crystal	case	method	remark	E_des(etch product) [eV]
a-AlF3	reaction Al(acac)3* → Al vacancy + Al(acac)3(g) at a top Al atom (originally bonded to 5 F), 1.39 nm² surface cell	HSE06-D3(BJ)//r2SCAN+rVV10	not checked against measurements; a state may be metastable; crowded by its periodic images; one site of one small amorphous model	3.25
chlorinated m-HfO2(-111) with 9.2 Cl/nm²	reaction Hf(OCH3)3* + Cl* → Hf vacancy + HfCl(OCH3)3(g) at a top Hf atom (originally bonded to 4 O and 3 Cl), 1.31 nm² surface cell	HSE06-D3(BJ)//r2SCAN+rVV10	not checked against measurements; includes the strain of a crowded layer; may include a rearrangement of the surface	3.29